With r²SCAN, we obtain for Hf substituting for Ba in Ba2LaTaO6 in R-3 (25% Hf) a calculated widest band gap in the vicinity of the Fermi level of 3.260 eV and a calculated E_gap (HOMO-LUMO) of 0.573 eV.
With r2SCAN+D3(BJ), we obtain for LiBeN in P21/c a calculated widest band gap in the vicinity of the Fermi level of 3.265 eV and a calculated E_gap (HOMO-LUMO) of 3.265 eV.
With HSE06, we obtain for a neutral Pb-on-Sn antisite in MgPbSnS3 in P3m1 (24-atom cell) a calculated widest band gap in the vicinity of the Fermi level of 0.630 eV and a calculated E_gap (HOMO-LUMO) of 0.630 eV.
With LDA, we obtain for KMgAgSe2 in C2/m a calculated widest band gap in the vicinity of the Fermi level of 1.654 eV and a calculated E_gap (HOMO-LUMO) of 1.654 eV.
With HSE06, we obtain for Sr substituting for Ca in CaB2H8 in P42/m (1 in 4) a calculated widest band gap in the vicinity of the Fermi level of 6.686 eV and a calculated E_gap (HOMO-LUMO) of 6.686 eV.
Experiment gives Mg2SiO4 (forsterite, Pnma) a band gap of 8.7 eV (300 K, normal-incidence specular reflectance). With HSE06, we obtain for ringwoodite (dimagnesium silicate) a calculated widest band gap in the vicinity of the Fermi level of 6.989 eV and a calculated E_gap (HOMO-LUMO) of 6.989 eV.
As measured, undoped Zn3P2 (P42/nmc) has a band gap of 1.5 eV (300 K, direct). With HSE06, we obtain for a Br atom occupying a P lattice site (site 1 of 3) in alpha-trizinc diphosphide (1 in 16) a calculated widest band gap in the vicinity of the Fermi level of 0.882 eV and a calculated E_gap (HOMO-LUMO) of 0.000 eV.
With HSE06, we obtain for ZnMo2O7 in P21 a calculated widest band gap in the vicinity of the Fermi level of 5.452 eV and a calculated E_gap (HOMO-LUMO) of 5.452 eV.
When Mo3Te4 (R-3) is measured, the band gap is 0 eV (hR15, a metal, no gap). With PBEsol, we obtain for Mo3Te4 in R-3 a calculated widest band gap in the vicinity of the Fermi level of 0.533 eV.
Calculations on Ga3AlAs3Sb in R3m with HSE06 yield a calculated widest band gap in the vicinity of the Fermi level of 0.696 eV and a calculated E_gap (HOMO-LUMO) of 0.696 eV.
With HSE06, we obtain for a neutral Sc vacancy (site 2 of 3) in Sc3InN4 in Cmmm (32-atom cell) (remark: doubtful: the moment doesn't fit the electron count, so bands are partly filled on this k-mesh) a calculated widest band gap in the vicinity of the Fermi level of 0.889 eV, a calculated E_gap (HOMO-LUMO) of 0.000 eV, a total magnetic moment per cell of 2.251 Bohr magnetons and a highest spin moment of any atom of 0.502 Bohr magnetons.
In experiments on undoped SrTa2O6 (orthorhombic, Pnma), the band gap is 4.4 eV. With GW (G₀W₀@HSE06), we obtain for As substituting for O (site 2 of 4) in SrTa2O6 in Pnma (1 in 24) (remark: doubtful) a calculated widest band gap in the vicinity of the Fermi level of 2.223 eV.